DFT results

Al6N5P in P3m1, trigonal | PET-MAD-S 1.6 (machine-learned potential) | shear modulus (Hill average) 90.89 GPa | Young's modulus (Hill average) 230.0 GPa | elastic constant C11 274.9 GPa | elastic constant C12 103.6 GPa | elastic constant C13 97.25 GPa | elastic constant C33 328.1 GPa
alpha-Sr3P2O8 in R-3m | PBE0@PBE | calculated smallest direct gap 8.395 eV